SiH3(NiPr2) adsorbed on bare α-quartz SiO2(0001), closed by siloxane bridges, coverage 0.70 per nm², intact; rev-vdW-DF2//r2SCAN+rVV10 (remark: not checked against measurements); adsorption energy E_ads (negative = exothermic): -0.40 eV
the reaction ScCp2Cl* + Al(C2H5)2* → ScCp2* + Al(C2H5)2Cl* on Al/Sc-terminated Al3Sc(111); rev-vdW-DF2 (remark: this method puts whole depositions too far uphill); ΔrE for separately adsorbed species: 0.06 eV
low-density non-crystalline InGaZnO₄ (mass density 5.24 g/cm³), In atom (with a share of the trapped electrons; neighbours O at 2.13, 2.22 and 2.32 Å; nearest metal Zn at 2.65 Å; 1.7 Å from the defect) at an O vacancy (charge 0; the missing O was bonded to 1 In and 2 Zn; nearest metals In at 1.7 Å, Zn at 1.7 Å, Zn at 2.9 Å, Ga at 3.1 Å and Ga at 3.3 Å); r2SCAN (remark: such values missed their lab check, which had only other elements; a learned potential made the glass; the sign means little, as η is near 1); ¹¹⁵In NQCC (C_Q): -435 MHz; asymmetry ηQ of the quadrupole coupling tensor: 0.96
TaN [P-6m2], WC-type structure, in shear on (0001) along [2-1-10], other stresses relaxed; r2SCAN (remark: not checked against measurements; approximate; only a few wavevectors were tested); σ_true at first loss of stability (elastic instability): 34.0 GPa; engineering shear strain γ at first instability: 16.4 %
Sb substituting for one Al atom at a depth of 2.1 Å in Al/Ni-terminated NiAl(110); RPBE on rescaled rev-vdW-DF2 geometries (remark: the same calculation in rev-vdW-DF2 missed its lab check on pure metals); reaction energy of Sb-for-Al substitution by SbH₃ gas, with 3/2 H₂(g) and solid Al as by-products: 0.87 eV; segregation energy ΔE_seg referenced to a like site 4.2 Å beneath the surface (negative values favour this site): -0.20 eV
nitrided SiO₂/Si(110) system, Si dangling bond (backed by three Si, a centre of the Pb family) near the interface, 0.8 Å deep in Si, measured from interface 1; HSE06 (remark: one site in one model; this method failed its lab check); ε(0/-1) − E_VBM, a-SiO₂: 4.44 eV; energy from the 0/-1 transition level up to the amorphous SiO₂ CBM: 3.03 eV
amorphous Al₂O₃ surface with OH at an areal density of 7.2 nm⁻², surface Al atom (bonded to 5 O, and to F of the adsorbate; 1.9 Å below the adsorbate-free surface's top heavy atom) beside intact adsorbed HfF4, surface coverage 0.90 nm⁻²; PBEsol ΔSCF on r2SCAN+rVV10 geometries (remark: its lab check passed, but had no case like this; one small patch, and a learned potential made the glass; the surface is metastable, as it has a lower form; a bond of the surface opens); Al 2p3/2 core-level shift with respect to the substrate line: 0.61 eV
chlorinated monoclinic HfO2(-111), with 9.2 Cl per nm², top Hf atom (originally bonded to 4 O and 3 Cl) carrying 4 HCOO (the surface has 4 Cl fewer), 1.31 nm² cell; r2SCAN+rVV10 (remark: includes the strain of a crowded layer); net Bader charge on the Hf atom: 2.71 e; Q_Bader(ligands, total): -2.89 e; outward shift of the Hf atom: 2.51 Å; shortest bond distance from the Hf atom to the surface: 2.04 Å; CN of Hf to the surface (remaining bonds, excluding ligands): 1
reaction Ru(Me-amd)(CO)2* → Ru(CO)2* + Me-amd* on Ru(10-11), Me-amd: N,N'-dimethylacetamidinate; RPBE//rev-vdW-DF2 (remark: this method puts whole depositions too far uphill); ΔrE for separately adsorbed species: -0.29 eV
three-layer WSe₂/MoSe₂/WSe₂ van der Waals heterostructure with the bottom-to-top stacking sequence AbA CaC AbA, sites labeled bottom to top, uppercase for anions and lowercase for cations, strained to the same lattice parameter; optB86b-vdW (remark: not checked against measurements); VBM energy with the top-side vacuum level set to zero: -5.187 eV; E_CBM w.r.t. the vacuum above the top surface: -4.086 eV
Al₀.₆₇Sc₀.₃₃N in the NaCl (B1) structure containing 12.5% boron on the metal sites, zero external stress, random alloy modelled by one Al₂₆Sc₁₆B₆N₄₈ SQS; r2SCAN+rVV10; effective coordination of N atoms: 3.8; average bond length lav of N: 1.873 Å
Si(111) with one H on each top Si atom, etch step (*Si)GeHF2 → *SiH + GeF2(g) (GeF2 leaving), 1.15 nm² supercell; rev-vdW-DF2//r2SCAN+rVV10 (remark: r2SCAN+rVV10 missed its lab check on barriers); ΔE‡: 1.70 eV; reverse activation barrier relative to the adsorbed products: 1.54 eV
bare Mo(110) surface, reaction MoO2Cl2 → MoOCl2* + O* at a full inhibitor layer of hexafluoroacetylacetone (enol) (bound by Hhfac → C5HO2F6* + ½ H2; 2.6 per nm²), supercell area 1.54 nm², p_gas = 10 Pa; transition-state theory on r2SCAN+rVV10 (remark: not checked against measurements; from a constrained structure, not a true saddle; other bonds change too; the inhibitors move aside, over an unknown barrier; the rate leaves out the wait in a deeper state, so may be far too fast; the top may be a constrained point on the way into the layer; with estimated vibrations); log10 of the frequency factor for reaction of the adsorbed molecule in s⁻¹ at 400 °C: 12.2; log10(k/s⁻¹) from the adsorbed state at 400 °C: 4.6
interstitial O near the interface of amorphous Al2O3 on amorphous InGaZnO4, 5.3 Å into the amorphous InGaZnO4 from interface 2, bonded to 1 Ga + 1 O + 1 Zn at charge +2, bonded to 1 Ga + 2 In at charge -2; HISS (remark: one site in one model; not converged with the cell's size; its depth differs with its charge; the same calculation in HSE06 missed its lab check); U_eff = E(q+1) + E(q−1) − 2E(q) at q = -1: -0.81 eV
an extra Cs atom in amorphous InGaZnO4, charge +1, mean over cells; DD-PBE0 on r2SCAN geometries (remark: not checked against measurements; a learned potential made the glass; a lower path may be missing); ΔE‡ for 10 Å migration from the lowest-energy site: 3.82 eV
AlN(10-10), with one F on each top Al and one H on each top N, after adsorbing 6.5 HF per nm², 0.93 nm² supercell; r2SCAN+rVV10 (remark: a rebuilt layer, which a real surface needn't reach); back-bond scission count per cell: 8
aqueous cleavage of the Si-O bond of Si(OH)2-O in the ring Si(OH)2O(Si(OH)2O)2 (a cluster model of strained SiO2) by HF, 3 added explicit waters, c(etchant) = 1 mol/L, along the associative path; ωB97M-V/SMD//B3LYP-D4 (remark: this method missed its lab check); gas-phase electronic energy component of the Gibbs free energy of activation at 25 °C: -0.7 kJ/mol; implicit-solvent correction to the activation free energy at 25 °C: -32.3 kJ/mol; ZPE correction to the activation free energy at 25 °C: 17.0 kJ/mol; thermal enthalpy contribution to ΔG‡ at 25 °C: -7.0 kJ/mol; entropy term (-TΔS) of the free energy barrier at 25 °C: 68.7 kJ/mol
F-atom loss on electron ionization of gaseous SOF₂ (products: SOF⁺ + F + 2 e⁻); B2GP-PLYP-D3(BJ)//ωB97X-D3(BJ) (remark: not checked against measurements); 0 K thermochemical threshold energy: 13.68 eV
gaseous Hf(iPr)Cl3, name: trichloro(isopropyl)hafnium; binary-encounter-Bethe (BEB) theory on Hartree-Fock orbitals with an ωB97M-V threshold (remark: not checked against measurements; Hartree-Fock's electronic state may differ from DFT's); electron collisional ionisation rate coefficient in a Maxwellian plasma with kT_e = 2 eV: 3.3e-16 m³/s; electron collisional ionisation rate coefficient in a Maxwellian plasma with kT_e = 3 eV: 3.2e-15 m³/s; electron collisional ionisation rate coefficient in a Maxwellian plasma with kT_e = 5 eV: 2.4e-14 m³/s; electron collisional ionisation rate coefficient in a Maxwellian plasma with kT_e = 10 eV: 1.3e-13 m³/s
substitutional N at one Se site next to a vacant Se site in the same Se plane of freestanding single-layer 2H-MoSe₂; HSE06 (remark: the spin is unsure; may be a broken-symmetry spin state; such sites, shapes and spins missed their lab check); total spin moment, charge state +1: 0.0 μB
reaction MoOCl₄* + Si* → MoOCl₃* + SiCl* on Si-terminated Mo₃Si(110); harmonic transition-state theory on r2SCAN+rVV10//rev-vdW-DF2 (remark: the same calculation in rev-vdW-DF2 missed its lab check on barriers); log10 of the forward rate coefficient in s⁻¹ per surface site at 200 °C, for unit coverages of the reactants: 5.1; log10 of the forward rate coefficient in s⁻¹ per surface site at 300 °C, for unit coverages of the reactants: 6.5; log10 of the forward rate coefficient in s⁻¹ per surface site at 400 °C, for unit coverages of the reactants: 7.4; log10 of the reverse rate constant in s⁻¹ at 300 °C, per site at unit coverages: 3.2
Ga–N bond cleavage in Ga(OH)₂(H₂O)-NHGa(OH)₂(H₂O) (a cluster model of GaN) by HBr in aqueous solution, route starting with metal binding of the new group, in 1 M pre-associated etchant with 3 extra explicit solvent waters; PBE0-D3(BJ)/SMD//B3LYP-D4 (remark: this method missed its lab check; the metal has fewer neighbors than in many solids, so may react far more easily than its film; the metal may hold too few waters; ωB97M-V's barriers on metals are below measured ones; forms with a further bridge, which can be much lower, were left out); free energy of activation ΔG_act (25 °C, max. rise from reactants or any prior minimum): 63.7 kJ/mol; log₁₀(k_TST/s⁻¹) per bond (25 °C, [preassociated etchant] = 1 M): 1.6
a-Si₃N₄ slab terminated by NH₂ (4.3 nm⁻²) and NH (4.3 nm⁻²), reaction C7H5O2* + H* → PhCOOH at a full inhibitor layer of benzoic acid (bound by PhCOOH + NH2* → C7H5O2* + NH3; 4.3 per nm²), surface cell area 1.16 nm²; rev-vdW-DF2//r2SCAN+rVV10 (remark: r2SCAN+rVV10 missed its lab check on layers' densities and losses; its edge-sharing tetrahedra may be unusually reactive; one patch of a glass that a learned potential made; the saddle may be that of another motion; the slab has a lower form); activation energy (E_act): 2.26 eV